[rev-vdW-DF2] SiH2I on Si-terminated CoSi2(111) (remark: this method missed its lab check): formation energy E_f with respect to gaseous SiH4, HI and H2 = -1.80 eV